HSE03 gives Si4GeC3 in P-43m ((001) in-plane biaxial strain of -1.6%) a theoretical band gap of 0.0 eV.